DFT results

YErNi2Sb2 (space group P-4m2) by PBEsol → net magnetic moment μ 0.47 μB/atom
Li$_3$Mg$_2$(1 1 0) surface (space group C2/m), 9.1 Å thick by RPBE (remark: doubtful) → mean density of states in a window of roughly ±0.2 eV centred on E$_F$ 0.522 states/eV per atom